PBE gives Cs₂Ba₈Pt₃Au₇ (space group Amm2, #38) a cohesion energy of 3.39 eV atom⁻¹ and a D(E_F) of 0.54 per eV per atom.